Density: theory against experiment

Nd2O3 (P-3m1): calculated: HSE06 hybrid DFT 7.25 g/cm³; r2SCAN meta-GGA 7.22 g/cm³; r²SCAN0 7.3 g/cm³; r²SCAN+rVV10 7.29 g/cm³; DFT (PBEsol) 7.714 g/cm³ | lab: 7.24 g/cm³ (293 K); 7.2 g/cm³
rock-salt ScN: calculated: HSE06 hybrid DFT 4.33 g/cm³; DFT (PBE) 4.266 g/cm³; r²SCAN+rVV10 4.33 g/cm³; DFT (PBEsol) 4.396 g/cm³; r2SCAN meta-GGA 4.3 g/cm³; r²SCANh 4.32 g/cm³ | lab: 4.298 g/cm³ (X-ray); 4.21 g/cm³ (cubic, theoretical (fully dense) density)
fluorite-type CoSi2: calculated: DFT-LDA 5.177 g/cm³; r2SCAN meta-GGA 5.092 g/cm³; revTPSS 5.12 g/cm³; DFT (PBE) 4.968 g/cm³; DFT (PBEsol) 5.099 g/cm³; r²SCAN+rVV10 5.12 g/cm³; OFR2 5.09 g/cm³ | lab: 5 g/cm³ (cubic); 4.95 g/cm³ (cubic); 4.9 g/cm³ (300 K); 4.954 g/cm³ (cubic)
β-Si3N4 (P63/m): calculated: DFT (PBEsol) 3.177 g/cm³; HSE06 hybrid DFT 3.21 g/cm³; r²SCAN+rVV10 3.21 g/cm³; DFT (PBE) 3.13 g/cm³; r2SCAN meta-GGA 3.2 g/cm³; DFT-LDA 3.222 g/cm³ | lab: 3.2 g/cm³ (ceramic, hot-pressed, >95% Si3N4); 3.198 g/cm³ (β, powder, X-ray density, X-ray diffraction); 3170 kg/m³, or 3.17 g/cm³ (β)